Relaxed structures from a DFT study of these cases:
- Zr in place of one Mo atom in the top plane of the Mo(111) surface
- Zr in place of one Mo atom 0.7 Å below the Mo(111) surface
- Zr in place of one Mo atom 2.5 Å below the Mo(111) surface
- Zr in place of one Mo atom 5.2 Å below the Mo(111) surface

They can include metastable forms, forms that only their symmetry keeps from distorting, and reference structures, such as a clean host or a free molecule. Many lattices were held, and may come from another functional. Learned potentials proposed many of the starting structures, and made any amorphous part.

A slab (35 Mo and 1 Zr atoms), relaxed in rev-vdW-DF2 with the first 9 atoms held:
36
Lattice="7.7127 0 0 -3.8564 6.6794 0 0 0 23.5" pbc="T T F"
Mo 2.571 0 5.5
Mo -1.286 2.227 5.5
Mo 2.571 4.453 5.5
Mo 5.142 0 6.409
Mo 1.286 2.227 6.409
Mo -2.571 4.453 6.409
Mo 0 0 7.318
Mo 3.856 2.227 7.318
Mo 0 4.453 7.318
Mo 2.573 0.003 8.08
Mo 6.424 2.226 8.08
Mo 2.573 4.45 8.08
Mo 5.139 0.004 9.05
Mo 1.29 2.226 9.05
Mo 5.139 4.449 9.05
Mo 0 0 9.962
Mo 3.856 2.226 9.985
Mo 0 4.453 9.962
Mo -1.277 2.226 10.882
Mo 2.566 4.461 10.882
Mo -1.29 6.672 10.882
Mo 5.141 0.001 11.798
Mo 1.287 2.226 11.798
Mo 5.141 4.451 11.798
Mo 0 0 12.701
Mo 3.856 2.226 12.709
Mo 0 4.453 12.701
Mo 2.58 0.017 13.661
Mo 6.408 2.226 13.661
Mo 2.581 4.436 13.661
Mo 1.236 2.226 14.414
Mo -2.546 4.496 14.414
Mo 1.31 6.636 14.414
Mo 0 0 15.168
Mo 0 4.453 15.168
Zr 3.856 2.226 15.466

A slab (35 Mo and 1 Zr atoms), relaxed in rev-vdW-DF2 with the first 9 atoms held:
36
Lattice="7.7127 0 0 -3.8564 6.6794 0 0 0 23.5" pbc="T T F"
Mo 2.571 0 5.5
Mo -1.286 2.227 5.5
Mo 2.571 4.453 5.5
Mo 5.142 0 6.409
Mo 1.286 2.227 6.409
Mo -2.571 4.453 6.409
Mo 0 0 7.318
Mo 3.856 2.227 7.318
Mo 0 4.453 7.318
Mo 2.572 0 8.076
Mo 6.427 2.225 8.076
Mo 2.57 4.454 8.076
Mo 1.286 2.227 9.048
Mo -2.571 4.453 9.048
Mo 5.142 0 9.065
Mo 0.001 0 9.962
Mo 3.856 2.227 9.962
Mo 0 4.452 9.962
Mo 2.578 0 10.886
Mo 6.424 2.22 10.886
Mo 2.568 4.459 10.885
Mo 5.142 0 11.799
Mo 1.285 2.226 11.777
Mo -2.571 4.453 11.777
Mo 7.709 0 12.734
Mo 3.858 2.223 12.734
Mo 0.002 4.457 12.734
Mo 2.588 0 13.63
Mo 6.419 2.212 13.63
Mo 2.563 4.468 13.63
Mo 1.286 2.227 14.406
Mo -2.571 4.453 14.406
Zr 5.143 0 14.683
Mo 0.225 0 15.206
Mo 3.744 2.42 15.205
Mo -0.112 4.259 15.205

A slab (35 Mo and 1 Zr atoms), relaxed in rev-vdW-DF2 with the first 9 atoms held:
36
Lattice="7.7127 0 0 -3.8564 6.6794 0 0 0 23.5" pbc="T T F"
Mo 2.571 0 5.5
Mo -1.286 2.227 5.5
Mo 2.571 4.453 5.5
Mo 5.142 0 6.409
Mo 1.286 2.227 6.409
Mo -2.571 4.453 6.409
Mo 0 0 7.318
Mo 3.856 2.227 7.318
Mo 0 4.453 7.318
Mo 2.569 0.004 8.075
Mo 6.425 2.223 8.075
Mo 2.575 4.453 8.075
Mo 1.283 2.231 9.053
Mo -2.566 4.453 9.053
Mo 1.283 6.675 9.053
Mo 0 4.453 9.937
Mo 0 0 9.958
Mo 3.856 2.226 9.958
Mo 2.556 0.025 10.89
Mo 6.412 2.201 10.89
Mo 2.6 4.453 10.891
Mo 5.165 0.041 11.807
Mo 1.309 2.185 11.807
Mo 5.094 4.453 11.807
Mo 0 0 12.746
Mo 3.856 2.226 12.746
Zr 0 4.453 12.689
Mo 2.557 0.023 13.749
Mo 6.414 2.203 13.749
Mo 2.597 4.453 13.749
Mo 1.283 2.231 14.481
Mo -2.566 4.453 14.481
Mo 1.283 6.675 14.481
Mo 0 0 15.205
Mo 3.856 2.226 15.205
Mo 0 4.453 15.295

A slab (35 Mo and 1 Zr atoms), relaxed in rev-vdW-DF2 with the first 9 atoms held:
36
Lattice="7.7127 0 0 -3.8564 6.6794 0 0 0 23.5" pbc="T T F"
Mo 2.571 0 5.5
Mo -1.286 2.227 5.5
Mo 2.571 4.453 5.5
Mo 5.142 0 6.409
Mo 1.286 2.227 6.409
Mo -2.571 4.453 6.409
Mo 0 0 7.318
Mo 3.856 2.227 7.318
Mo 0 4.453 7.318
Mo -1.276 2.226 8.087
Mo 2.566 4.461 8.087
Mo -1.29 6.671 8.087
Mo 1.247 2.226 9.056
Mo -2.552 4.486 9.056
Mo 1.304 6.646 9.056
Mo 0 0 10.003
Zr 3.856 2.226 10.02
Mo 0 4.453 10.003
Mo -1.238 2.226 10.948
Mo 2.547 4.494 10.948
Mo -1.309 6.638 10.948
Mo 1.264 2.226 11.875
Mo -2.56 4.471 11.875
Mo 1.296 6.661 11.875
Mo 0 0 12.781
Mo 3.856 2.226 12.794
Mo 0 4.453 12.781
Mo 2.575 0.008 13.771
Mo 6.418 2.226 13.771
Mo 2.575 4.445 13.771
Mo 1.281 2.226 14.504
Mo -2.569 4.456 14.504
Mo 1.287 6.676 14.504
Mo 0 0 15.235
Mo 3.856 2.226 15.24
Mo 0 4.453 15.235
